- AlGa2P3 (Pm, no. 6): mBEEF calculated maximum gap around the Fermi energy 2.155 eV, calculated E_LUMO − E_HOMO 2.155 eV
- Sc2Se3 (Fddd), (010) surface, 8.0 Å film: HISS valence band maximum below the vacuum level 6.12 eV
- CaLaPd5As2 (P4/mmm), neutral As interstitial, 36-atom cell, from the pure elements: HSE06 (remark: doubtful: it includes the strain energy of another functional's geometry) formation energy 2.09 eV
- Mo3W2Ta3 (Immm, no. 71), (100) surface plane, 8.0 Å film: HSE06 near-Fermi-level density of states (DOS, window half-width ≈ 0.2 eV) 0.641 states/eV per atom
- Ti2In (Cmcm): r²SCAN near-Fermi-level density of states (DOS, window half-width ≈ 0.2 eV) 0.860 states/eV per atom
- TaCaAs2 (R-3m, no. 166), substitutional Sr on the Ca site, 1 in 7: r²SCAN cell parameter a 3.797 Å, cell parameter along the c axis 20.53 Å, mean dopant–neighbour distance over the 6 closest atoms 2.984 Å, ΔV_atom/V_atom 1.244 %
- Ga4N2PAs (Cm, no. 8), (010) surface plane, 7.1 Å film: r²SCAN nearest-neighbor distance averaged over all atoms 2.012 Å, film thickness measured between the outermost atomic centers 6.641 Å, shortest interatomic distance d_min 1.854 Å
- MnFePd2Ni4 (Pmm2): r²SCAN near-Fermi-level density of states (DOS, window half-width ≈ 0.4 eV) 0.535 states/eV per atom, spin polarisation in the vicinity of the Fermi level -48.33 %, largest on-site spin moment 3.789 μ_B
- NbPd5Zn (P4/mmm), neutral Pd vacancy (11-fold site), 28-atom cell: r²SCAN mean outward NN displacement Δr around the defect -0.044 Å, displacement d_max of the most displaced host atom 0.139 Å
- SnCdS2 (P4/mmm, no. 123), neutral H interstitial defect, 32-atom cell: BEEF-vdW near-Fermi-level density of states (DOS, window half-width ≈ 0.4 eV) 0.135 states/eV per atom
- GaIn2Mg5 (I4/mmm, no. 139), (100) surface plane, 6.7 Å film: optB88-vdW (remark: doubtful: it includes the strain energy of another functional's geometry) surface energy σ 0.69 J/m^2
- Zr5RuSb3 (P63/mcm), neutral Ru vacancy, 36-atom cell: optB88-vdW near-Fermi-level density of states (DOS, window half-width ≈ 0.4 eV) 0.722 states/eV per atom
- Ni2Ge3O8 (C2/m, no. 12), (100) surface plane, 9.4 Å film: LDA largest on-site spin moment 1.569 μ_B
- Au2MnMg (P4/mmm, no. 123), (110) surface plane, 6.8 Å film: r²SCAN near-Fermi-level density of states (DOS, window half-width ≈ 0.2 eV) 0.373 states/eV per atom, largest on-site spin moment 4.328 μ_B
- Ga2Fe3Ge4 (Cmcm, no. 63): LDA (remark: doubtful: the result may owe much to the strain of another method's geometry) largest on-site spin moment 0.527 μ_B
- GaNi5As (P4/mmm, no. 123): LDA calculated bandgap 0.00 eV